Task: estimate the rev-vdW-DF2 result for CH$_{3}$Cl adsorbed on the Si-terminated Mo$_{5}$Si$_{3}$(110) surface.
Answer: ΔZPVE on adsorption 0.02 eV, net charge of the adsorbed species by Bader analysis -0.04 e, adsorption-induced work function shift Δφ for a surface area of 1.01 nm² per adsorbate -0.88 eV and highest harmonic wavenumber of the adsorbate 3103 cm^-1

Task: estimate the r2SCAN+rVV10//rev-vdW-DF2 result for SiH$_{3}$/CoSi$_{2}$(111) adlayer system with Si termination (supercell area of 1.12 nm²) (remark: not checked against measurements).
Answer: average formation energy per adsorbate with respect to SiH$_{4}$ and H$_{2}$ gases, 6.3 adsorbates/nm² -0.90 eV, average formation energy per adsorbate with respect to SiH$_{4}$ and H$_{2}$ gases, 7.2 adsorbates/nm² -0.82 eV and average formation energy per adsorbate with respect to SiH$_{4}$ and H$_{2}$ gases, 8.1 adsorbates/nm² -0.72 eV

Task: estimate the r2SCAN+rVV10//rev-vdW-DF2 result for H elimination from adsorbed cyclo[CH$_{2}$CH$_{2}$CH$_{2}$CH$_{2}$CH] to adsorbed cyclo[CH$_{2}$CH$_{2}$CH$_{2}$CHCH] plus adsorbed H on the Al-terminated RuAl(100) surface (remark: the same calculation in rev-vdW-DF2 missed its lab check).
Answer: reaction barrier measured from the adsorbed reactant 1.14 eV

Task: estimate the PBEsol ΔSCF on r2SCAN geometries result for an O atom (bonded to 1 Al at 1.87 Å, 2 Hf at 2.08 to 2.56 Å and 1 Ti at 2.08 Å; bonded to the added Al; 2.0 Å into the monoclinic HfO2(010) from the electrode's outer plane) at Al on N's site (2.4 Å into the monoclinic HfO2(010) from the electrode's outer plane) in a stack of monoclinic HfO$_{2}$(010) sandwiched between TiN(001) electrodes with an excess of 3.7 O atoms/nm² (remark: atoms' shifts narrowly missed their lab check; one small model of the interface; includes a wider rearrangement of the stack; atoms move off their sites; the oxide's binding energies are probably too high).
Answer: O 1s core-level binding energy referenced to E$_{F}$ and calibrated against one experimental peak 531.17 eV

Q: What does a collision-limit estimate on PBE0-D3(BJ) give for the gas-phase reaction In(CH2SiMe3)Cl2 → InCl2 + CH2SiMe3 (remark: not checked against measurements)?
A: The upper limit of log10 k∞ (k∞ in s⁻¹) at 200 °C is -8.9, the upper limit of log10 k∞ (k∞ in s⁻¹) at 300 °C is -3.8 and the upper limit of log10 k∞ (k∞ in s⁻¹) at 400 °C is -0.3.

Task: estimate the r2SCAN + harmonic transition-state theory result for an N DB with three Ga back bonds near the Si$_{3}$N$_{4}$/GaN interfaces on the polar faces (0.8 Å into the GaN from interface 2, the N face, (000-1), of GaN against Si3N4, total charge 0, reaction: N-H + H′2 → N-H′ + HH′) (remark: one path at one site in one model; more than one step, with one saddle converged; only H's modes are counted; no tunnelling; not checked against measurements).
Answer: H/D KIE for the forward step at 125 °C 4.1, H/D KIE for the forward step at 400 °C 2.4, hydrogen-to-deuterium isotope effect on the backward reaction rate at 125 °C 4.1 and hydrogen-to-deuterium isotope effect on the backward reaction rate at 400 °C 2.4

Task: estimate the DFT (r2SCAN) result for Ta on Si's site in 4H-SiC (P63mc) (4H polytype, charge +1, on the Si site with 4 C at 1.88 to 1.89 Å, atom: C with 3 Si at 1.88 to 1.89 Å and 1 Ta at 2.02 Å, 2.0 Å from the defect).
Answer: QTAIM atomic charge of C in the ground state -2.44 e and shift in the QTAIM atomic charge of C from its value in the defect-free crystal 0.29 e

Q: What does DFT-PBEsol give for a free-standing 1.76 nm thick (100) film of Pt (Fm-3m) (9 atomic layers, 300 K, current along [011]) (remark: not checked against measurements)?
A: The Sharvin conductance per unit width is 37.6 G₀/nm, the ballistic conductance per unit cross-sectional area is 1.65 ×10¹⁵ S/m², the ballistic G/A as a fraction of the bulk value is 0.773 and the σ/σ$_{bulk}$ (same constant τ) is 0.563.

Task: estimate the DFT (r2SCAN) result for L10 AuCu (remark: not checked against measurements; the lattice has imaginary phonons at 295 K in one or more functionals).
Answer: resistivity–mean free path product for transport along a, constant-λ approximation 7.57 ×10⁻¹⁶ Ω m², product of bulk resistivity and electron mean free path for current along c, with constant mean free path 8.88 ×10⁻¹⁶ Ω m² and orientation-averaged ρ₀λ figure of merit in the constant-mean-free-path approximation 7.96 ×10⁻¹⁶ Ω m²

Task: estimate the r2SCAN-D4//ωB97X-D3(BJ) result for gas-phase negative ion formation via e⁻ + BHF → BF + H⁻ (remark: not checked against measurements).
Answer: reaction threshold energy from thermochemistry at 0 K 1.69 eV

Task: estimate the r2SCAN+rVV10 result for the etch step (*O)3Si(CH3) + HF(g) + HF(g) → (*O)3SiF + CH4(g) + HF(g) (HF replacing CH3, with a second HF as the proton's relay) on amorphous SiO$_{2}$ surface bearing 4.1 Si-CH$_{3}$ groups per square nanometer (Si site, reactant r(Si-O) = 1.61, 1.64, 1.66 Å and r(Si-C) = 1.84 Å, rupture of the 1.84 Å bond, A$_{cell}$ = 1.45 nm²) (remark: not checked against measurements; may include the release of crowding strain; one patch of a glass that a learned potential made; one site of one small amorphous model).
Answer: ΔE$_{rxn}$ with reactants and products at infinite separation -1.71 eV, adsorbed product complex energy with respect to the isolated reactants -2.22 eV and total desorption energy of the two gaseous products 0.52 eV

Q: What does PBE0-D3(BJ)//ωB97X-D3(BJ) give for gaseous IrHCl (name: chlorohydridoiridium)?
A: The electronic energy difference E(quartet) − E(doublet) is 0.25 eV.

Q: What does RPBE ΔSCF on r2SCAN+rVV10 geometries give for a Cl atom (bonded to 3 Ru of the surface; one of 2 alike) of the adsorbed product of the step WCl4* → WCl3* + Cl* (earlier: WCl5 dissociates at its bond to Cl) on clean (0001) surface of ruthenium (at a coverage of 0.99/nm²) (remark: its lab check passed, but had no case like this; the product may have lower forms)?
A: The Cl 2p3/2 core-level binding energy relative to E$_{F}$ (calibrated against one experimental peak) is 198.92 eV.

Q: What does B3LYP-D4/C-PCM with 12 explicit outer waters give for aqueous [TiF(OH)3(H2O)2] (octahedral, singlet)?
A: The average bond distance r(Ti–F) is 1.890 angstrom, the mean Ti–O(hydroxido) bond length is 1.848 angstrom, the d$_{avg}$(Ti–OH₂) is 2.351 angstrom, the number of H-bonds donated by the solute to the outer waters is 7 and the number of H-bonds accepted from outer-shell waters is 6.

Q: What does ωB97M-V//ωB97X-D3(BJ) give for gaseous IrF6⁻ (triplet, anion of: iridium hexafluoride) (remark: the singlet is spin-contaminated, so the true gap is probably about twice this)?
A: The singlet–triplet electronic energy gap (E$_{S}$ − E$_{T}$) is 0.30 eV.

Q: What does DFT (r2SCAN) give for the 12 non-hydroxyl O atoms (those within 4 Å of the defect) at interstitial H (charge -1; as a hydroxyl; nearest metals Zn at 2.6 Å, Ga at 2.6 Å, Ga at 2.7 Å, In at 3.3 Å and In at 3.3 Å) in In-Ga-Zn oxide (amorphous, 1:3:2 metal atomic ratio) (remark: not checked against measurements; a learned potential made the glass; metals trap two of the electrons, and in HSE06 such forms are almost never as stable as charge +1; without the cell's charged background, about 0.2 eV higher per unit of positive charge)?
A: The average initial-state O 1s BE shift vs. the same atoms in the defect-free cell is -0.03 eV.

Q: What does ωB97M-V//ωB97X-D3(BJ) give for gaseous SiCl3CH2 (remark: not checked against measurements)?
A: The electron affinity E(optimized neutral) − E(optimized anion) is 2.19 eV.

Q: What does DFT (LDA) give for the rutile modification of TiO$_{2}$ (fully strained epitaxial (100) film on WO$_{2}$, C2 phase, ideal rutile axes) (remark: the same calculation in r2SCAN+rVV10 missed its lab check; one mode may be slightly unstable; r2SCAN+rVV10 missed a lab check of how strain shifts anatase's soft mode; undoped rutile TiO2 comes out much too soft)?
A: The soft-mode frequency ω$_{s}$ in the a direction is 165 cm^-1, the soft phonon frequency for polarization along b is 128 cm^-1, the c-axis soft-mode frequency is 174 cm^-1, the fractional soft-mode contribution to ε$_{ion}$ along a is 0.70, the proportion of the ionic dielectric response along b arising from the soft phonon is 0.33 and the soft-mode fraction of the ionic dielectric constant along c is 0.97.

Task: estimate the transition-state theory on rev-vdW-DF2//r2SCAN+rVV10 result for the reaction AsH3(g) → AsH2* + H* (dissociative adsorption; AsH2 goes to the Ga atom and H to the P atom) at two bonded surface atoms (bare Ga and bare P) on bare (110) face of GaP (cell area 1.25 nm²) (remark: r2SCAN+rVV10 missed its lab check on barriers).
Answer: log10 reaction rate (s⁻¹ per free site, from the gas, 1 Torr, 400 °C) -0.7, log10 reaction rate (s⁻¹ per free site, from the gas, 1 Torr, 550 °C) 0.0, log10 reaction rate (s⁻¹ per free site, from the gas, 1 Torr, 700 °C) 0.5, base-10 logarithm of the forward reaction rate constant (s⁻¹) from the adsorbed complex at 400 °C 5.6, base-10 logarithm of the forward reaction rate constant (s⁻¹) from the adsorbed complex at 550 °C 6.9 and base-10 logarithm of the forward reaction rate constant (s⁻¹) from the adsorbed complex at 700 °C 7.9

Task: estimate the r2SCAN-D4//ωB97X-D3(BJ) result for the gas-phase ion-pair formation e⁻ + RuO2H → RuO2⁺ + H⁻ + e⁻ (remark: not checked against measurements).
Answer: reaction threshold energy from thermochemistry at 0 K 11.93 eV

Task: estimate the ωB97M-V//ωB97X-D3(BJ) result for the gas-phase dissociative ionization e⁻ + GaF3 → GaF2⁺ + F + 2 e⁻ (remark: not checked against measurements).
Answer: reaction threshold energy from thermochemistry at 0 K 14.33 eV

Q: What does CCSD(T)//ωB97X-D3(BJ) give for gaseous OsS2 (name: osmium disulfide) (remark: not checked against measurements; spin-contaminated)?
A: The adiabatic ionization energy is 8.55 eV and the vertical EA is 2.52 eV.

Task: estimate the DFT (r2SCAN) result for substitutional F on the O site in amorphous Ga-Zn-O (Ga:Zn = 5:1) (O site, pre-defect bonds to Ga of 1.82/1.84/1.95 Å, E$_{F}$ = E$_{C}$, vs. ½F$_{2}$ and ½O$_{2}$) (remark: a learned potential made the glass; not checked against measurements; one site in one model; may include the glass's own relaxation; the ion has left its site, so it's more like an interstitial near a neutral vacancy).
Answer: defect formation energy, q = -1 0.47 eV

Task: estimate the r2SCAN-D4//ωB97X-D3(BJ) result for the gas-phase dissociative electron attachment e⁻ + MoCl3(PMe3) → MoCl2(PMe3) + Cl⁻ (remark: not checked against measurements; a ground state's spin is unsure).
Answer: reaction threshold energy from thermochemistry at 0 K 0.19 eV

Q: What does HSE06 on r2SCAN geometries give for an O atom (bonded to 4 In; 3.27 Å from the defect) at an O vacancy holding one H (charge +1; as H on metal; the missing O was bonded to 3 In; nearest metals In at 2.1 Å, In at 2.2 Å, In at 2.3 Å, In at 3.5 Å and In at 3.8 Å) in In-Ga-Zn oxide (amorphous, 10:1:1 metal atomic ratio) (remark: such values missed their lab check; a learned potential made the glass)?
A: The oxygen-17 quadrupolar coupling C_Q is 3.29 MHz.

Q: What does B2GP-PLYP-D3(BJ)//ωB97X-D3(BJ) give for the AsH$_{3}$-loss channel in gas-phase electron ionization of SnH$_{2}$(AsH$_{3}$) yielding 2 electrons and SnH$_{2}$⁺ as loosely associated fragments (remark: not checked against measurements)?
A: The reaction threshold energy from thermochemistry at 0 K is 8.20 eV.

Q: What does DFT (r2SCAN) give for a Zn atom (bonded to 4 O; 2.32 Å from the defect) at interstitial H (charge +1; as a hydroxyl; nearest metals Zn at 2.3 Å, Zn at 2.4 Å, In at 2.4 Å, Zn at 2.4 Å and In at 2.8 Å) in amorphous In-Zn oxide (In:Zn = 1:2) (remark: not checked against measurements; a learned potential made the glass; without the cell's charged background, about 0.2 eV higher per unit of positive charge; with the core hole its sign may differ)?
A: The initial-state ΔBE(Zn 1s) vs. the Zn mean in the defect-free film is -0.05 eV and the Zn 1s binding energy shift without final-state effects, relative to the same atom in the absence of the defect is 0.25 eV.

Task: estimate the hybrid DFT (HSE06) result for an N dangling bond (backed by two Si) with added H near the interface of SiO2 on Si3N4 (model 2) (1.2 Å into the amorphous Si3N4 from interface 2) (remark: one site in one model; one charge is only metastable; the glass itself may hold the carrier; a lower structure may be missing; this method missed its lab check).
Answer: thermodynamic transition level ε(+2/0) relative to the valence band maximum of amorphous Si$_{3}$N$_{4}$ -0.60 eV

Q: What does harmonic transition-state theory on r2SCAN+rVV10//rev-vdW-DF2 give for the reaction Ir(acac)2* → Ir(acac)* + acac* on Al/Ir-terminated IrAl(110) (acac: acetylacetonate) (remark: the same calculation in rev-vdW-DF2 missed its lab check on barriers; DFT didn't follow the whole path)?
A: The base-10 logarithm of the forward reaction rate constant in s⁻¹ at 200 °C is -3.8, the base-10 logarithm of the forward reaction rate constant in s⁻¹ at 300 °C is -0.6, the base-10 logarithm of the forward reaction rate constant in s⁻¹ at 400 °C is 1.7 and the log10 of the backward rate constant in site⁻¹ s⁻¹ at 300 °C and unit coverages is -5.3.

Q: What does scalar-relativistic r2SCAN give for a neutral Si atom interacting with a neutral Rb atom in vacuum (lowest state found, referenced to the free atoms) (remark: not checked against measurements)?
A: The V(r = 0.2 Å) is 9747.5 eV, the V(r = 0.25 Å) is 6036.5 eV, the V(r = 0.3 Å) is 3927.1 eV, the V(r = 0.35 Å) is 2687.4 eV, the V(r = 0.4 Å) is 1925.8 eV and the V(r = 0.45 Å) is 1429.0 eV.

Q: What does harmonic transition-state theory on RPBE//rev-vdW-DF2 give for the reaction Ti(N(CH3)2)Cl2* → Ti(N(CH3)2)Cl* + Cl* on Si-terminated C54-TiSi2(111)?
A: The base-10 logarithm of the forward reaction rate constant in s⁻¹ at 200 °C is 8.2, the base-10 logarithm of the forward reaction rate constant in s⁻¹ at 300 °C is 8.9, the base-10 logarithm of the forward reaction rate constant in s⁻¹ at 400 °C is 9.4 and the log10 of the backward rate constant in site⁻¹ s⁻¹ at 300 °C and unit coverages is 11.1.

Task: estimate the harmonic transition-state theory on RPBE//rev-vdW-DF2 result for the reaction SiCl3CH2CHCH2* → CH2CHCH2* + SiCl3* on Ni/Si-terminated NiSi(111) (remark: only an estimate, as no saddle converged).
Answer: base-10 logarithm of the forward reaction rate constant in s⁻¹ at 200 °C -12.3, base-10 logarithm of the forward reaction rate constant in s⁻¹ at 300 °C -7.7, base-10 logarithm of the forward reaction rate constant in s⁻¹ at 400 °C -4.4, log10 of the backward rate constant in site⁻¹ s⁻¹ at 300 °C and unit coverages -15.0 and log10 of the reactive sticking probability at 300 °C -22.4